Calculations on amorphous InGaZnO₄ (quenching rate = 3 K/ps) with one O atom replaced by F with HISS (remark: a learned potential made the glass; not checked against measurements; some of the neutral vacancies are shallow in r2SCAN, and may ionise in a larger cell) yield a standard deviation over sites of the Fermi level, counted upwards from the conduction band minimum, at which the ion takes two electrons and parts into a neutral O vacancy and a distant ion (charge +1) of 0.21 eV.